Computed values

Task: estimate the r²SCAN result for CaBi2SO3 [#8].
Answer: mean nearest-neighbour (NN) distance of oxygen for a coordination number of 3 2.286 angstrom and mean nearest-neighbour (NN) distance of sulfur for a coordination number of 3 2.691 angstrom

Task: estimate the GGA-PBEsol result for CaNi4S4O4 [#12].
Answer: mean nearest-neighbour (NN) distance of oxygen for a coordination number of 3 1.882 angstrom and mean nearest-neighbour (NN) distance of sulfur for a coordination number of 3 2.228 angstrom